Simulation summary

OFR2 run on N₂NbV in Imm2, orthorhombic, -1.2% uniaxial strain along [001] finished: electronic density of states near the Fermi level (within about 0.2 eV) = 0.122 states/eV per atom
hybrid DFT (HSE06) run on MnMoTa₈ in P-1, triclinic, at 10 GPa finished: atomic volume = 16.4 A^3/atom
DFT-PBEsol run on MgCd2Zn2Te5 in Imm2 finished: minimum optical phonon frequency ω_min at the Γ point (imaginary modes negative) = 30.25 cm^-1
HSE12 run on LaIr in C2/m finished: electronic density of states near the Fermi level (within about 0.4 eV) = 0.521 states/eV per atom
DFT (LDA) run on AuBaGe in P6₃/mmc, hexagonal finished: calculated energy gap = 0.00 eV
hybrid DFT (HSE06) run on BiLaNi in F-43m, cubic finished: lattice constant a = 6.687 Å, ρ = 9.034 g/cm^3, average distance from each atom to its closest neighbor = 2.895 Å, minimum distance from Bi to its nearest neighbors = 2.895 Å, longest Bi–neighbour distance in the first coordination sphere = 2.895 Å
PET-OMat-S (machine-learned potential) run on BeK₃P₂Rb in R3m, rhombohedral finished: bulk modulus K = 16 GPa
rVV10 run on Sn2TiSe6 in C2/m finished: lattice constant a = 13.53 Å, lattice parameter b = 3.830 Å, cell length c = 9.132 Å, ρ = 5.448 g/cm^3, average distance from each atom to its closest neighbor = 2.681 Å, angle between the a and c axes of the conventional cell = 102.1 °
HSE06+D3(BJ) run on PtSe₆SnV in Cm, monoclinic finished: E_form = -0.56 eV atom⁻¹
WC run on Hg₂PbS₄Zn in I-42m, tetragonal (remark: doubtful: it includes the strain energy of another functional's geometry) finished: E_form = -0.36 eV atom⁻¹
DFT (r2SCAN) run on strontium metavanadate (SrV₂O₆) in C2/m, monoclinic, on the lattice of BaV2O6 finished: minimum optical phonon frequency ω_min at the Γ point (imaginary modes negative) = 80.73 cm^-1
optB88-vdW run on CaMgNi₂P₂ in P-3m1, trigonal (remark: doubtful: it includes the strain energy of another functional's geometry) finished: E_form = -0.79 eV atom⁻¹
EAM (force field) run on Al₃Co₆CuW₂ in I4mm, tetragonal finished: bulk modulus K = 108 GPa
rMS-RPBEl run on CuPt₂Zn in Pmm2, orthorhombic finished: E_form = -0.28 eV atom⁻¹
DFT (r2SCAN) run on Nb3Co4Zn in R-3m, on the lattice of Cr3Co4Zn (remark: without LO-TO splitting) finished: top zone-centre optical mode = 337 cm^-1
HISS run on Ti2PdIn in P4/mmm finished: electronic density of states near the Fermi level (within about 0.2 eV) = 0.854 states/eV per atom, average vF = 3.907 10⁵ m/s
hybrid DFT (HSE06) run on t-zirconium oxide, +4.5% shear strain between [100] and [001] finished: calculated minimum direct band gap = 5.827 eV [experimental value: ZrO2 (tetragonal, P42/nmc): smallest direct gap 5.87 eV (film, nanostructure, 5 nm layers in Al2O3 nanolaminate, Al2O3 absorption subtracted, optical transmission and reflection)]
PET-MAD-S 1.6 (machine-learned potential) run on KZnHgAlS4 in C2 finished: atomic volume = 23.8 A^3/atom
PBEsol+DMFT run on Ba₃Bi₂FeO₉ in P-3m1, trigonal, +6.75% shear strain between [11-20] and [1-100] finished: calculated energy gap = 0.00 eV
DFT (r2SCAN) run on BaCu₃O₄ in Cmmm, orthorhombic, +4.5% uniaxial strain along [001], other dimensions held finished: minimum optical phonon frequency ω_min at the Γ point (imaginary modes negative) = 94.42 cm^-1
TASK run on Ga2Al3P4As in Imm2 (remark: doubtful) finished: average electron effective mass = 0.34 m0
DFT-PBEsol run on Au₂Mo₃Ta in Amm2, orthorhombic (remark: doubtful: the cell and its end members may not have kept one structure) finished: enthalpy of mixing ΔH_mix from the Fmmm end members Ta₂Au and Mo₂Au = -38.56 meV/atom
MACE-MPA-0+D3(BJ) (machine-learned potential) run on Ca₂GaNbO₆ in I4/m, tetragonal finished: minimum optical phonon frequency ω_min at the Γ point (imaginary modes negative) = -138.9 cm^-1
DFT (r2SCAN) run on FeMn₅ in P-62m, hexagonal, +2.25% shear strain between [11-20] and [1-100] finished: average distance from each atom to its closest neighbor = 2.420 Å, minimum distance from Fe to its nearest neighbors = 2.416 Å, longest Fe–neighbour distance in the first coordination sphere = 2.481 Å